Calculated properties

When one Sc-for-Si substitution 5.6 Å deep in ZrSi2(021) with Si termination (lattice parameters c < a < b, Sc relaxed off-site) is calculated with RPBE on rescaled rev-vdW-DF2 geometries (remark: the same calculation in rev-vdW-DF2 missed its lab check on pure metals), the E_sub (Sc replacing Si, solid Sc and Si as references) is 1.28 eV. We ran r2SCAN+rVV10 on the reaction SiH4(g) → SiH3* + H* (dissociative adsorption) at the two atoms of one dimer (bare Si and bare Si) on otherwise H-covered 3C-SiC(001)-2×1 (1.52 nm² cell) and found that its zero-point correction to E_a from the adsorbed state is -0.03 eV, its ZPE contribution to the saddle-point energy relative to the separated reactants is 0.04 eV, its ΔZPE_ads before reaction is 0.07 eV and its change in the product's energy relative to the separated reactants on including ZPE is 0.11 eV.